| Compound | Symmetry | Case | Functional | Result |
|---|---|---|---|---|
| Pt6Al3Ge2Si | #4 | - | DFT (r2SCAN) | shear modulus 59 GPa; Young's modulus 158 GPa |
| Ac2MgSiN4 (1 0 -1) | #11 | - | HSE06, as a correction to r2SCAN+rVV10 | ionisation energy by HSE06 at the most stable face 3.01 eV; electron affinity by HSE06 0.84 eV |
| KTi3N4 | #194 | - | DFT (r2SCAN) | energy of formation -1.53 eV/atom |
| BaSr3O4 | Pm-3m | - | hybrid DFT (HSE06) | theoretical least direct gap 3.93 eV; theoretical band gap with spin-orbit coupling 3.81 eV |
| Sc3ZrTiN5 | #107 | - | DFT (PBEsol) | density 5.26 g/cm³; energy above competing phases 29 meV/atom; states at Fermi level 0.21 per eV per atom |
| L21 Co2ZnGe | - | - | DFT (r2SCAN) | density 9.22 g/cm³; energy above competing phases 50 meV/atom; cohesive energy 3.73 eV/atom; states at Fermi level 0.34 per eV per atom |
| TaCu3Po3Se | #28 | - | DFT (r2SCAN) | volume 26.8 Å³/atom |
| GeBr2 | P-3m1 | - | r2SCAN+D4 | shear modulus 9 GPa; Young's modulus 23 GPa |
| Ag5MgBeAl5Te12 | #5 | - | HSEsol | volume 29.3 Å³/atom |
| Cu2HgSnSe3S | #8 | - | hybrid DFT (HSE06) | theoretical band gap 0.41 eV |
| Mo13N24 | #187 | anion: N | r2SCAN+rVV10 | energy of hydrolysis to NH3 -0.80 eV per H₂O |
| Sc4Ru3Ga | #229 | - | DFT (r2SCAN) | volume 16.8 Å³/atom |